Formula & Symmetry & System & Functional & Remark & Result \\
\hline
Au2 Mg1 Sc1 Si2 & P-6m2 & (11-20) face, 4.2 Å film & DFT (r2SCAN) & - & density of states within about 0.2 eV of the Fermi energy 0.612 states/eV per atom \\
Hg1 Tl1 & Pm-3m & (110) face, 13.3 Å film & DFT (r2SCAN) & doubtful & work function φ 3.61 eV \\
Cd4ZnTe5 & Cm & - & r2SCAN+SOC & doubtful: it includes the strain energy of another functional's geometry & formation energy from the elements -0.55 eV/atom \\
Pd1 Tl1 Y1 & P31m & - & DFT (PBEsol) & - & density of states within about 0.4 eV of the Fermi energy 0.613 states/eV per atom \\
Co1 Ni1 Pt1 Si6 & P3m1 & neutral nickel-site vacancy, 36-atom cell & DFT (PBEsol) & - & density of states within about 0.4 eV of the Fermi energy 0.251 states/eV per atom \\
Ge4 Nb1 W1 & C2/m & - & DFT (r2SCAN) & - & formation energy from the elements -0.08 eV/atom \\
Li2 Na2 Np1 O5 & Cm & - & hybrid DFT (HSE06) & - & calculated band-gap energy 3.96 eV \\
Co1 Mg2 Ru1 Sb2 & C2/c & neutral antisite magnesium on the cobalt sublattice, 24-atom cell, from the pure elements & DFT (r2SCAN) & doubtful: it includes the strain energy of another functional's geometry & E_form 0.44 eV \\
Au1 In2 Yb1 & Cmcm & - & AM05 & - & density of states within about 0.4 eV of the Fermi energy 0.330 states/eV per atom \\
Ge1 Mg2 N4 Sn1 & Pc & neutral tin-site vacancy, 32-atom cell & DFT (PBEsol) & - & average outward displacement of the defect's nearest neighbors 0.239 Å; max. displacement of host atoms 0.309 Å \\
Au2 Ga1 Zr1 & Fm-3m & (110) face, 9.3 Å film & r2SCAN+SOC & - & surface energy 1.13 J/m² \\
TaPd2 & Immm & (100) surface, 5.7 Å film & hybrid DFT (HSE06) & - & work function φ 4.22 eV \\